DFT results

Q: What does DFT (r2SCAN) give for Al13 N27 Y18 Zr18 (P-3m1, no. 164) (treated as non-magnetic)?
A: The computed E_gap is 0.00 eV.

Task: estimate the hybrid DFT (HSE06) result for Al1 Ca12 Gd5 O36 Ta6 (P-1, no. 2).
Answer: computed E_gap 5.43 eV

Q: What does hybrid DFT (HSE06) give for SrMg2N2 (P-3m1)?
A: The computed E_gap is 2.96 eV.

Q: What does hybrid DFT (HSE06) give for Li5GeS2 (P-3m1)?
A: The computed E_gap is 1.41 eV.

Q: What does hybrid DFT (HSE06) give for Bi10 Cu12 Gd1 S36 Sc1 Sr12 (Pm, no. 6)?
A: The computed E_gap is 2.04 eV.

Measurements on O2 Ti1 (TiO2(B)) find a band gap of 3.0 eV (n-type).
Q: What does hybrid DFT (HSE06) give for O2 Ti1 (P2_1/c, no. 14)?
A: The computed E_gap is 3.95 eV.

Task: estimate the hybrid DFT (HSE06) result for Bi3 Li1 O7 Si1 (P6_3, no. 173).
Answer: computed E_gap 4.27 eV

Q: What does hybrid DFT (HSE06) give for Ba3Ca2As3 (P63/mcm)?
A: The computed E_gap is 0.34 eV.

Task: estimate the r2SCAN+rVV10 result for K3TlSnS4 (P-43n).
Answer: computed E_gap 2.65 eV

Task: estimate the hybrid DFT (HSE06) result for Nb1 Rb3 S3 Te1 (Pmc2_1, no. 26).
Answer: computed E_gap 1.87 eV

Task: estimate the hybrid DFT (HSE06) result for BiSbClF7 (P-1).
Answer: computed E_gap 5.15 eV

Q: What does hybrid DFT (HSE06) give for Mg13Co3O16 (Pm-3m)?
A: The computed E_gap is 4.32 eV.

Q: What does hybrid DFT (HSE06) give for Dy15 O24 Sb1 (R3, no. 146) (remark: 4f levels left out)?
A: The computed E_gap is 3.94 eV.

Task: estimate the hybrid DFT (HSE06) result for N4 P2 Sn1 (Cmm2, no. 35).
Answer: computed E_gap 3.80 eV

Q: What does r2SCAN+rVV10 give for Th5Sn2As4N4 (R-3m)?
A: The computed E_gap is 0.00 eV.

Experiment gives YCo3B2 (P6/mmm) a band gap of 0 eV (a metal, no gap).
Q: What does DFT (r2SCAN) give for YCo3B2 (P6/mmm)?
A: The computed E_gap is 0.00 eV.